Calculated properties

## SrMgZnGa₂ (space group I4̄m2)
r2SCAN meta-GGA results
lattice constant a: 4.405 angstrom
c-axis lattice parameter: 11.29 angstrom